At the r²SCAN level, RbPbF₃ (rubidium lead fluoride) (space group Pna2₁) shows a density ρ of 5.67 g/cc, an energy above the lowest-energy combination of other phases of 13 meV per atom and an atomization energy per atom of 3.93 eV/atom.
At the GGA-PBE level, Be2 Ni1 Tm1 (space group R3̄m) shows a mean atomic volume of 13 Å3/atom.
At the r2SCAN+rVV10 level, Na₄SnS₄ (sodium tetrathiostannate) (space group P4̄2₁c) shows a B_0 of 29 GPa.
At the GGA-PBE level, titanite-type CaAlTaO₅ shows an enthalpy of formation of -3.0 eV/atom.
According to r2SCAN+rVV10, BiBO₃ (bismuth orthoborate) (space group P2₁) has an enthalpy of formation of -1.9 eV/atom.
At the r²SCAN level, CaTa2O4 (space group Pnnm) shows a calculated min. direct gap of 1.46 eV.
According to r2SCAN+D4, Cl1 H1 Hg1 (space group P4/nmm) has a density ρ of 5.57 g/cc and an energy above the lowest-energy combination of other phases of 120 meV per atom.
According to r2SCAN+rVV10, Ag1 I6 Li1 Pd1 (space group P312) has a density ρ of 5.49 g/cc, an energy above the lowest-energy combination of other phases of 28 meV per atom and an atomization energy per atom of 2.42 eV/atom.